{"formula": "F ingress at the Si-terminated (111) face of TiSi2 (C54)", "case": "axes a < b < c, the most weakly bound atom of an adsorbed layer of 4.4 F atoms/nm² (3 per cell), with the others left on the surface, from its most stable site up to 2.15 Å deep to that 2.15 to 4.3 Å deep", "xc": "rev-vdW-DF2 + harmonic transition-state theory", "remark": "not checked against measurements; the clean surface is partly reconstructed; a lower route may have been missed", "log₁₀(k/s⁻¹) at 200 °C": 8.9, "log₁₀(k/s⁻¹) at 300 °C": 9.6, "log₁₀(k/s⁻¹) at 400 °C": 10.1}